Simulation summary

rhombohedral Pb$_{3}$Sn$_{2}$S$_{2}$Se$_{3}$ [No. 160], under biaxial strain of -1% in the (11$\bar{2}$0) plane; r²SCAN+rVV10; volume: 26.7 Å³ per atom
trigonal MgZn$_{2}$SSe$_{2}$ [No. 156], same cell size and shape as MgCd$_{2}$SSe$_{2}$; PET-OMat-S (machine-learned potential); lowest optical phonon at the zone centre (negative if imaginary): -53.55 cm⁻¹
tetragonal barium titanate; AM05; formation energy: -3.10 eV per atom; vs experiment: formation enthalpy = -1659.8 kJ/mol, or -3.4405 eV/atom (298 K)
Zn4Se2STe [Pm]; PET-OMat-S (machine-learned potential); formation energy: -0.64 eV per atom
tetragonal Mg$_{4}$IrMn [No. 97]; SevenNet-0 (machine-learned potential); highest zone-centre vibration of the computed cell: 246.2 cm⁻¹
ordered Ba0.5Ca0.5InAlTe4 [#89], -2% biaxial strain in the (001) plane; r²SCAN; strain normal to the (001) plane: 0.811 %
KTlH2F4 [I422]; HSE06+BSE; binding energy of the lowest direct exciton: 1.457 eV; energy of the lowest bright exciton: 5.035 eV; refractive index at 589 nm with excitons: 1.726
cubic Gd$_{3}$GaO [No. 221], uniaxial strain ∥ [001]: -2.4%; GGA-PBEsol (remark: not the ground state); density: 9.050 g/cm³; mean distance to the nearest neighbour: 2.520 Å; shortest distance from Gd to its first shell of neighbours: 2.293 Å; longest distance from Gd to its first shell of neighbours: 2.361 Å; mean transverse strain: 0.511 %
tetragonal TaMo$_{2}$Pt [No. 131]; GGA-PBEsol; formation energy: -0.22 eV per atom
monoclinic Ag$_{2}$Cu$_{3}$ [No. 12]; HSE; formation energy: 0.08 eV per atom
tetragonal Co$_{2}$HfGa [No. 123], under biaxial strain of -3% in the (001) plane; GGA-PBEsol; calculated band gap: 0.00 eV
trigonal Co$_{3}$Ag$_{2}$Ni$_{3}$ [No. 156]; PET-OMat-S (machine-learned potential); formation energy: 0.17 eV per atom
cubic SrCaAuAs [No. 216]; HSE; bulk modulus: 48 GPa
hexagonal CSi$_{3}$ [No. 187], under biaxial strain of +0.75% in the (0001) plane; r²SCAN; density of states within about 0.2 eV of the Fermi level: 0.121 states/eV per atom; energy relative to the unstrained cell: 1.285 meV/atom; mean in-plane stress, positive in tension: 1.951 GPa
tetragonal Ag$_{5}$F$_{4}$Br [No. 87]; r²SCAN; lattice constant a: 7.945 Å; lattice constant c: 5.200 Å; density: 7.035 g/cm³; mean distance to the nearest neighbour: 2.377 Å; mean distance from Ag to its 6 nearest neighbours: 2.551 Å
trigonal GaAl$_{2}$P$_{3}$ [No. 156], at 4 gigapascals; r²SCAN; volume: 19.6 Å³ per atom
orthorhombic PbSeS [No. 31]; HSE; formation energy: -0.30 eV per atom
orthorhombic AlNb$_{2}$C$_{2}$ [No. 71], same cell size and shape as ZrNb$_{2}$C$_{2}$; r²SCAN+SOC; density of states within about 0.2 eV of the Fermi level: 0.470 states/eV per atom
Ti4Ta4SiGe3 [Amm2], +1.2% biaxial strain in the (100) plane; r²SCAN (remark: without LO-TO splitting); highest zone-center phonon: 353 cm⁻¹
monoclinic CrGaV$_{2}$O$_{8}$ [No. 12]; TPSS (remark: doubtful: it includes the strain energy of another functional's geometry); formation energy: -2.10 eV per atom
cubic Ba$_{2}$FeSbO$_{6}$ [No. 225]; HSE (remark: not the ground state; doubtful); hole mass (harmonic mean over directions): 0.621 m_e
orthorhombic BaZn$_{2}$O$_{3}$ [No. 71]; GGA-PBEsol (remark: without LO-TO splitting); highest zone-center phonon: 551 cm⁻¹
hexagonal cobalt(II) sulfide [No. 194], same cell size and shape as TaS; GGA-PBEsol; density of states within about 0.2 eV of the Fermi level: 2.007 states/eV per atom; mean Fermi velocity: 1.668 10⁵ m/s; spin polarisation near the Fermi level: -50.97 %; largest spin moment on one atom: 1.328 μB
tetragonal Cd$_{2}$AgZn [No. 99], same cell size and shape as Au$_{2}$AgZn; WC (remark: doubtful); mean Fermi velocity: 11.88 10⁵ m/s